| formula | space group | system | method | remark | result |
|---|---|---|---|---|---|
| (110)-oriented CoRu₄Ta₂Ti₃ surface | P4mm | 8.6-Å-thick slab | HISS | - | electronic DOS in a window of about ±0.2 eV centered on the Fermi energy 0.393 states/eV per atom |
| BiPt₉Hf₂ | P4/mmm | V(Pt)× (site 3 of 4), vs. pure elements, 24 atoms/cell | MACE-MPA-0 (machine-learned potential) | - | defect formation energy 2.0 eV |
| MgAgCu2 | I-4m2 | - | LDA | doubtful: it includes the strain energy of another functional's geometry | enthalpy of formation 0.0 eV atom⁻¹ |
| TaNiGa | I4mm | (100) surface, 11.4 Å film | r2SCAN-L | - | vacuum work function 4.1 eV |
| PtSr₂NSb | P4/mmm | In(Sb), 1 out of 6 | r2SCAN+SOC | - | substitutional energy 1.4 eV |
| rhombohedral LAO | R-3c | Ni(Al), doped with 25% nickel | vdW-DF2 | - | total magnetic moment per cell 0.998 μ_B; largest on-site spin moment 0.783 μ_B |
| NbZrSb | I4/mmm | - | mBEEF | doubtful: it includes the strain energy of another functional's geometry | enthalpy of formation -0.6 eV atom⁻¹ |
| (11-20)-oriented CoRaO₆At surface | P312 | 10.4-Å-thick slab | r2SCAN+rVV10 | - | VBM depth below vacuum 5.6 eV |